DFT results

BaPdO3 (P6_3/mmc, No. 194) by HSE => me* 0.96 m₀